First-principles data

crystal, system, method, remark, C_Q (e²qQ/h) of ¹⁷O [MHz], EFG asymmetry parameter η
a-InGaZnO₄ model prepared by cooling at 270 K/ps, "O atom (bonded to 1 In, 2 Ga and 1 Zn; to 1 In and 2 Ga without the defect; 3.03 Å from the defect) at an O vacancy (charge 0; the missing O was bonded to 1 In and 2 Ga; nearest metals Ga at 1.4 Å, Ga at 1.5 Å, In at 2.3 Å, In at 3.3 Å and In at 3.7 Å)", r²SCAN, such values missed their lab check; a learned potential made the glass; includes a lasting rearrangement of the glass, 3.14, 0.87